{"compound": "HfLi4Te4", "space_group": "I-42m", "system": "(001) facet", "method": "r2SCAN+rVV10", "ionization potential (IP) [eV]": 6.4}
{"compound": "ZnIrZr", "space_group": "Pnma", "method": "r²SCAN", "crystallographic density Dx [g/cm³]": 11.32, "energy relative to competing phases [meV/atom]": 86, "cohesive energy (E_coh) [eV atom⁻¹]": 5.47, "D(EF) [per eV per atom]": 0.47}
{"compound": "GaSc3O6", "space_group": "R-3", "method": "HSE06 with spin-orbit coupling where it matters, at 300 K", "HSE06 electron DOS mass [m_e]": 5.23}
{"compound": "MoGa16La7O36", "space_group": "Cm", "method": "r²SCAN", "crystallographic density Dx [g/cm³]": 5.97, "energy relative to competing phases [meV/atom]": 72, "cohesive energy (E_coh) [eV atom⁻¹]": 5.54}
{"compound": "GaPd6Se2", "space_group": "I4mm", "method": "r²SCAN", "E_f [eV atom⁻¹]": -0.4}
{"compound": "MgGa2SnN4", "space_group": "I-42m", "method": "r²SCAN", "compression modulus [GPa]": 163}
{"compound": "2H-CoCuO2", "method": "r2SCAN+U+rVV10", "theoretical band-gap energy [eV]": 1.3}
{"compound": "ilmenite-type ZnGeO3", "space_group": "R-3", "method": "r2SCAN+U, scaled to measurement", "r²SCAN+U emission energy Eem of Mn²⁺ [eV]": 1.89}
{"compound": "Ga3Ca3N5", "space_group": "P-1", "method": "LDA", "hydrogenic donor binding energy [meV]": 12.5, "donor Bohr radius [angstrom]": 31.4, "total (electronic + ionic) dielectric constant ε0 for screening of a point charge": 18.3}
{"compound": "TaSc7B16", "space_group": "P6/mmm", "method": "r²SCAN", "magnetic moment per atom [μB/atom]": 0.0}
{"compound": "CsCuO", "space_group": "I4/mmm", "method": "HSE06", "magnetic moment per atom [μB/atom]": 0.0}
{"compound": "dolomite-type MgSnB2O6", "method": "r2SCAN's harmonic phonons, and in part a learned potential's expansion of a structure that it relaxed and DFT didn't", "zero-point renormalisation (ZPR) of the bandgap using r2SCAN phonons [meV]": -804, "ΔEg(300 K) vs. the clamped-nuclei gap (r²SCAN phonons) [meV]": -966, "dE_g/dT near 300 K (r2SCAN phonons) [meV/K]": -1.061}
{"compound": "BeCu2GeS4", "space_group": "I-4", "method": "r2SCAN+rVV10", "magnetic moment per atom [μB/atom]": 0.0}
{"compound": "beta-Li3PO4", "space_group": "Pmn21", "method": "r²SCAN", "G-modulus [GPa]": 46, "E [GPa]": 115}
{"compound": "WIn2O6", "space_group": "P2_12_12_1", "system": "C interstitial defect", "method": "r2SCAN, against HSE06's band edges", "donor energy level below the bottom of the conduction band [eV]": 0.23, "energy separation between the deepest defect level and the nearest band edge [eV]": 1.73}
{"compound": "Zn13Ni2", "space_group": "P-1", "method": "r²SCAN", "volume [Å³/atom]": 14}